Computed values

[HSE06] Sr2OsH6(110) in No. 225, d_slab = 8.0 Å: ionization energy = 4.43 eV
[r2SCAN] SnBiSbTe4, freestanding sheet: ionization energy = 5.08 eV
[r2SCAN] TlHF2 in I4/mcm, (100) surface, 14.6 Å film: ionization energy = 7.10 eV
[r2SCAN] Sr2Bi2O2S3(010) in No. 12, d_slab = 5.9 Å: ionization energy = 3.64 eV
[HSE06] CsMgTlTe2(010) in No. 12, d_slab = 7.0 Å: ionization energy = 4.41 eV
[HSE06] Rb2HfF6(11-20) in No. 164, d_slab = 12.2 Å: ionization energy = 9.65 eV
[HSE12s] Li2NiO2 in P-3m1, (0001) surface, 4.9 Å film: ionization energy = 4.39 eV
[HISS+SOC] TlHBr2, (100) film, about 7 Å thick (on the ordered crystal's own axes), with Cl for the outermost Br: ionization energy = 6.91 eV
[r²SCAN+D3(BJ)-ATM] MgBiO3(11-20) in No. 148, d_slab = 11.1 Å: ionization energy = 6.09 eV
[LDA] SnTeS4, sheet: ionization energy = 6.19 eV
[TASK] PtS2 in P63mc, sheet, 2 layers (remark: doubtful): ionization energy = 6.17 eV
[SCAN+rVV10] BiGaO3(100) in No. 62, d_slab = 8.4 Å: ionization energy = 5.86 eV
[r²SCAN+D3(BJ)] BaO3(010) in No. 41, d_slab = 7.1 Å: ionization energy = 4.60 eV
[HSE06@PBE] ordered Sn0.2Ge0.8Te(010) in No. 8, d_slab = 8.4 Å: ionization energy = 4.64 eV
[HSE06] In2MnTeO8(100) in No. 65, d_slab = 9.9 Å (remark: doubtful: the k-points may have missed a band edge, or a crossing of bands): ionization energy = 7.04 eV
[rMS-RPBEl] Ga2Al3AsSb4(010) in No. 8, d_slab = 4.3 Å: ionization energy = 5.13 eV
[BEEF-vdW] K2CuNbSe4(010) in No. 70, d_slab = 13.4 Å: ionization energy = 4.82 eV
[PBEsol] ordered Si0.5Ge0.5(0001) in No. 187, H-passivated thin film, t = 6.4 Å: ionization energy = 4.57 eV
[r2SCAN] Y2CS(11-20) in No. 194, d_slab = 9.2 Å: ionization energy = 3.30 eV
[r2SCAN] NiWO4 in P2/c, (110) surface, 7.1 Å film (remark: not the ground state): ionization energy = 7.72 eV
[WC] B2NP in Pmc21, (110) surface, 5.0 Å film: ionization energy = 5.42 eV
[HSEsol] EuCdPb(11-20) in No. 186, d_slab = 5.0 Å: ionization energy = 3.66 eV
[PBEsol] SrGe2I6, freestanding sheet: ionization energy = 6.04 eV
[HSE06] AuSbTe(110) in No. 15, d_slab = 4.2 Å: ionization energy = 4.86 eV